BaYZn$_2$Ge$_2$ (space group P$\bar{3}$m1) by r²SCAN => states at the Fermi level per eV per atom of its element (Ba 5d) 1.35, states at the Fermi level per eV per atom of its element (Y 4d) 1.25, states at the Fermi level per eV per atom of its element (Zn 3d) 0.011, states at the Fermi level per eV per atom of its element (Ge 4s) 0.008, states at the Fermi level per eV per atom of its element (Ge 4p) 0.19
Ta3VRu2 (space group P4/mmm) by r²SCAN => states at the Fermi level per eV per atom of its element (Ta 5d) 0.33, states at the Fermi level per eV per atom of its element (V 3d) 0.84, states at the Fermi level per eV per atom of its element (Ru 4d) 0.34
Ba$_2$AgGa$_2$ (space group C2/m) by r²SCAN => states at the Fermi level per eV per atom of its element (Ba 5d) 0.52, states at the Fermi level per eV per atom of its element (Ag 4d) 0.048, states at the Fermi level per eV per atom of its element (Ga 4s) 0.023, states at the Fermi level per eV per atom of its element (Ga 4p) 0.71
CrAu$_4$Zn$_3$ (space group R$\bar{3}$m) by r²SCAN => states at the Fermi level per eV per atom of its element (Cr 3d) 0.50, states at the Fermi level per eV per atom of its element (Au 5d) 0.058, states at the Fermi level per eV per atom of its element (Zn 3d) 0.005
CaCd2 (space group P63/mmc) by r²SCAN => states at the Fermi level per eV per atom of its element (Ca 3d) 0.51, states at the Fermi level per eV per atom of its element (Cd 4d) 0.006
Nb4CoNi (space group P4/mcc) by r²SCAN => states at the Fermi level per eV per atom of its element (Nb 4d) 1.04, states at the Fermi level per eV per atom of its element (Co 3d) 0.64, states at the Fermi level per eV per atom of its element (Ni 3d) 0.48
V$_5$Mo$_4$Co (space group P4/mmm) by r²SCAN => states at the Fermi level per eV per atom of its element (V 3d) 0.82, states at the Fermi level per eV per atom of its element (Mo 4d) 0.49, states at the Fermi level per eV per atom of its element (Co 3d) 0.48
La$_2$Rh$_4$PdAs$_3$ (space group P$\bar{4}$m2) by r²SCAN => states at the Fermi level per eV per atom of its element (La 5d) 0.39, states at the Fermi level per eV per atom of its element (La 4f) 0.063, states at the Fermi level per eV per atom of its element (Rh 4d) 0.47, states at the Fermi level per eV per atom of its element (Pd 4d) 0.56, states at the Fermi level per eV per atom of its element (As 4s) 0.017, states at the Fermi level per eV per atom of its element (As 4p) 0.32